First-principles data

| Crystal | Case | Method | Remark | Computed mean energy of the second-lowest impurity band in the gap (above the valence band edge) [eV] | Computed bottom of the second-lowest impurity band in the gap (above the valence band edge) [eV] | Computed top of the second-lowest impurity band in the gap (above the valence band edge) [eV] | Filling of the second-lowest impurity band in the gap [%] | Share on As of the second-lowest impurity band in the gap [%] | Share on As's neighbors of the second-lowest impurity band in the gap [%] |
|---|---|---|---|---|---|---|---|---|---|
| In-site-doped In2O3 (Ia-3) with [As]/([As] + [In]) = 3.12% (9.5×10²⁰ cm⁻³) | ordered neutral dopants, site CN = 6 (O neighbors), undoped-host lattice (r2SCAN), site sym. 1, w/o SOC | HSE06 on r²SCAN geometries | not checked against measurements; another form is close in energy, and other methods may prefer it | 1.52 | 1.31 | 1.55 | 100 | 27 | 57 |